A Hg(Zn) center in tetragonal ordered Cd0.5Zn0.5SiAs2 (space group #82) (site fraction 1/8) was studied in DFT-r2SCAN, where its cell parameter a equals 5.772 angstrom, its c lattice constant equals 10.97 angstrom, its average distance from the dopant site to its 4 nearest neighbors equals 2.631 angstrom and its change in average atomic volume equals 0.712 %.
A Mo(Rh) center (4-fold site) in tetragonal MnRh5Se8 (space group #119) (site fraction 1/10) was studied in DFT-PBEsol (remark: doubtful), where its cell parameter a equals 7.289 angstrom, its c lattice constant equals 10.22 angstrom, its average distance from the dopant site to its 4 nearest neighbors equals 2.397 angstrom and its change in average atomic volume equals 1.149 %.
A Fe(Rh) center in cubic MgRhPtAl (space group #216) (site fraction 1/8) was studied in DFT-r2SCAN, where its cell parameter a equals 6.084 angstrom, its average distance from the dopant site to its 8 nearest neighbors equals 2.605 angstrom and its change in average atomic volume equals -0.702 %.
tetragonal NbRu3Si2 (space group #123) was studied in DFT-r2SCAN, where its cell parameter a equals 2.915 angstrom and its c lattice constant equals 9.488 angstrom.
A Sb(Pb) center in hexagonal Hf5CuPb3 (space group #193) (site fraction 1/12) was studied in DFT-r2SCAN, where its cell parameter a equals 8.650 angstrom, its c lattice constant equals 5.843 angstrom, its average distance from the dopant site to its 13 nearest neighbors equals 3.189 angstrom and its change in average atomic volume equals -0.450 %.
Within DFT-r2SCAN, tetragonal ordered Zr0.5Ti0.5PtPd2 (space group #123) is found to have a cell parameter a of 3.933 angstrom, a c lattice constant of 3.999 angstrom, a density of 12.81 g/cm3, an average nearest-neighbor distance of 2.758 angstrom, a mean separation ⟨d⟩ between zirconium and its 12 closest neighbors of 2.812 angstrom and a mean separation ⟨d⟩ between titanium and its 12 closest neighbors of 2.782 angstrom.
Within r²SCAN+rVV10, alpha-SnO (space group P4/nmm) is found to have a cell parameter a of 3.799 angstrom and a c lattice constant of 4.750 angstrom. As measured, it has a = 3.799, c = 4.841 Å (tetragonal, PbO type, X-ray powder diffraction).
trigonal dimanganese nitride (space group #162) was studied in DFT-r2SCAN, where its cell parameter a equals 4.865 angstrom and its c lattice constant equals 4.369 angstrom.